Simulation summary

PBE0-D3(BJ)//ωB97X-D3(BJ) gives the gas-phase dissociative electron attachment e⁻ + Sn(iPr) → Sn⁻ + iPr (remark: not checked against measurements) a thermochemical threshold E_th(0 K) of 0.54 eV.
CCSD(T)//ωB97X-D3(BJ) gives the gas-phase dissociative ionization e⁻ + Me-amd → CH3NCCH3 + NMe⁺ (rearranged) + 2 e⁻ (parent molecule: the neutral radical of the N,N'-dimethylacetamidinato ligand) (remark: not checked against measurements) a thermochemical threshold E_th(0 K) of 11.02 eV.
PBE0-D3(BJ)//ωB97X-D3(BJ) gives the gas-phase dissociative ionization e⁻ + AlMe2(nPr) → AlMe(nPr) + CH3⁺ + 2 e⁻ (remark: not checked against measurements) a thermochemical threshold E_th(0 K) of 13.38 eV.
PBE0-D3(BJ)//ωB97X-D3(BJ) gives the gas-phase dissociative electron attachment e⁻ + InBrI → InI + Br⁻ (remark: not checked against measurements) a thermochemical threshold E_th(0 K) of -1.62 eV.
PBE0-D3(BJ)//ωB97X-D3(BJ) predicts that the Ru(CO)3⁻ + Br dissociation channel of electron attachment to an isolated RuBr(CO)3 molecule (remark: not checked against measurements) has a thermochemical threshold E_th(0 K) of 1.25 eV.
B2GP-PLYP-D3(BJ)//ωB97X-D3(BJ) gives the gas-phase EI fragmentation Hf(OH) + e⁻ → [OH]⁺ + Hf + 2e⁻ (remark: not checked against measurements; an atom's spin-orbit lowering may be too small) a thermochemical threshold E_th(0 K) of 18.61 eV.
PBE0-D3(BJ)//ωB97X-D3(BJ) predicts that the gas-phase dissociative electron attachment e⁻ + TiCpF3 → TiCpF2 + F⁻ (remark: not checked against measurements) has a thermochemical threshold E_th(0 K) of 1.96 eV.
PBE0-D3(BJ)//ωB97X-D3(BJ) gives the gas-phase dissociative ionization e⁻ + SiMe2(OtBu) → SiMe(OtBu) + CH3⁺ + 2 e⁻ (remark: not checked against measurements) a thermochemical threshold E_th(0 K) of 12.34 eV.
ωB97M-V//ωB97X-D3(BJ) gives the gas-phase dissociative ionization e⁻ + ZnF(acac) → ZnF + acac⁺ (rearranged) + 2 e⁻ (acac: acetylacetonato) (remark: not checked against measurements) a thermochemical threshold E_th(0 K) of 12.35 eV.
PBE0-D3(BJ)//ωB97X-D3(BJ) predicts that the gas-phase dissociative ionization e⁻ + GeH2Et2 → GeHEt2⁺ + H + 2 e⁻ (remark: not checked against measurements) has a thermochemical threshold E_th(0 K) of 10.00 eV.
B2GP-PLYP-D3(BJ)//ωB97X-D3(BJ) predicts that the gas-phase dissociative electron attachment e⁻ + HfCpF → HfCp + F⁻ (remark: not checked against measurements; spin-contaminated) has a thermochemical threshold E_th(0 K) of 3.60 eV.
PBE0-D3(BJ)//ωB97X-D3(BJ) gives the gas-phase dissociative ionization e⁻ + ZrCl3I → ZrCl2I + Cl⁺ + 2 e⁻ (remark: not checked against measurements) a thermochemical threshold E_th(0 K) of 17.83 eV.
r²SCAN-D4//ωB97X-D3(BJ) gives the gas-phase dissociative ionization e⁻ + PbBr3 → PbBr2 + Br⁺ + 2 e⁻ (remark: not checked against measurements) a thermochemical threshold E_th(0 K) of 12.88 eV.
ωB97M-V//ωB97X-D3(BJ) gives dissociative electron attachment to gas-phase HfOCl2 yielding O⁻ and HfCl2 (remark: not checked against measurements) a thermochemical threshold E_th(0 K) of 5.61 eV.
PBE0-D3(BJ)//ωB97X-D3(BJ) predicts that dissociative electron ionisation of an isolated ZrCl(NH2)2 molecule giving neutral Zr(NH2)2, Cl⁺ and 2 outgoing electrons (remark: not checked against measurements; a ground state's spin is unsure) has a thermochemical threshold E_th(0 K) of 18.45 eV.
PBE0-D3(BJ)//ωB97X-D3(BJ) gives the gas-phase ion-pair dissociation e⁻ + GeH2(OH) → GeH(OH)⁺ + H⁻ + e⁻ (remark: not checked against measurements) a thermochemical threshold E_th(0 K) of 10.17 eV.
ωB97M-V//ωB97X-D3(BJ) predicts that the gas-phase ion-pair formation e⁻ + WO2Me2 → WO2Me⁻ + CH3⁺ + e⁻ (remark: not checked against measurements) has a thermochemical threshold E_th(0 K) of 11.29 eV.
B2GP-PLYP-D3(BJ)//ωB97X-D3(BJ) predicts that the C2H3F⁺ + F + 2e⁻ channel in electron ionization of gaseous CH2FCHF (parent molecule: 1,2-difluoroethyl radical) (remark: not checked against measurements) has a thermochemical threshold E_th(0 K) of 12.07 eV.
B2GP-PLYP-D3(BJ)//ωB97X-D3(BJ) predicts that the gas-phase dissociative ionization e⁻ + GeMe(NH2) → GeMe + NH2⁺ + 2 e⁻ (remark: not checked against measurements) has a thermochemical threshold E_th(0 K) of 14.86 eV.
PBE0-D3(BJ)//ωB97X-D3(BJ) predicts that the Co(CO)3⁻ + F dissociation channel of electron attachment to an isolated CoF(CO)3 molecule (remark: not checked against measurements; the double hybrid and the other functionals disagree; a ground state's spin is unsure) has a thermochemical threshold E_th(0 K) of 2.58 eV.
r²SCAN-D4//ωB97X-D3(BJ) gives the gas-phase dissociative ionization e⁻ + BH3(AsH3) → BH2(AsH3) + H⁺ + 2 e⁻ (remark: not checked against measurements) a thermochemical threshold E_th(0 K) of 17.43 eV.
ωB97M-V//ωB97X-D3(BJ) predicts that the gas-phase ion-pair formation e⁻ + AlMe3(OH2) → AlMe2(OH2)⁺ + CH3⁻ + e⁻ (remark: not checked against measurements) has a thermochemical threshold E_th(0 K) of 8.53 eV.
PBE0-D3(BJ)//ωB97X-D3(BJ) gives the gas-phase dissociative electron attachment e⁻ + MeOCH2CH2OMe → CH3OCHCH2OCH3⁻ (as loosely held pieces) + H (parent molecule: 1,2-dimethoxyethane) (remark: not checked against measurements) a thermochemical threshold E_th(0 K) of 2.69 eV.
CCSD(T)//ωB97X-D3(BJ) gives the gas-phase dissociative ionization e⁻ + Al(SiMe3)Cl2 → Al(SiMe3)Cl⁺ (rearranged) + Cl + 2 e⁻ (remark: not checked against measurements) a thermochemical threshold E_th(0 K) of 11.04 eV.
PBE0-D3(BJ)//ωB97X-D3(BJ) predicts that the gas-phase ion-pair dissociation e⁻ + TiCl2Br2 → TiClBr2⁺ + Cl⁻ + e⁻ (remark: not checked against measurements) has a thermochemical threshold E_th(0 K) of 9.05 eV.
CCSD(T)//ωB97X-D3(BJ) gives the gas-phase dissociative ionization e⁻ + EtCHO → CH3CHCHO⁺ + H + 2 e⁻ (parent molecule: propanal) a thermochemical threshold E_th(0 K) of 12.53 eV.
ωB97M-V//ωB97X-D3(BJ) predicts that the TaO⁺ + F + 2e⁻ channel in electron ionization of gaseous TaOF (remark: not checked against measurements; spin-contaminated) has a thermochemical threshold E_th(0 K) of 13.97 eV.
PBE0-D3(BJ)//ωB97X-D3(BJ) gives dissociative electron ionisation of an isolated Co(CO)(NO)(PF3) molecule into Co(NO)(PF3)⁺, neutral CO and 2 outgoing electrons (remark: not checked against measurements) a thermochemical threshold E_th(0 K) of 8.87 eV.
CCSD(T)//ωB97X-D3(BJ) predicts that the gas-phase dissociative electron attachment e⁻ + SnH3(SMe) → SnH3 + SMe⁻ (remark: not checked against measurements) has a thermochemical threshold E_th(0 K) of 1.11 eV.
B2GP-PLYP-D3(BJ)//ωB97X-D3(BJ) predicts that the gas-phase dissociative ionization e⁻ + TaCl5(thf) → TaCl4(thf)⁺ + Cl + 2 e⁻ (thf: tetrahydrofuran) (remark: not checked against measurements) has a thermochemical threshold E_th(0 K) of 10.11 eV.
PBE0-D3(BJ)//ωB97X-D3(BJ) predicts that dissociative electron attachment to gas-phase SiH2BrI yielding I⁻ and SiH2Br (remark: not checked against measurements) has a thermochemical threshold E_th(0 K) of 0.13 eV.
B2GP-PLYP-D3(BJ)//ωB97X-D3(BJ) predicts that the gas-phase dissociative electron attachment e⁻ + AlMe2(iPr) → AlMe(iPr)⁻ + CH3 (remark: not checked against measurements) has a thermochemical threshold E_th(0 K) of 2.55 eV.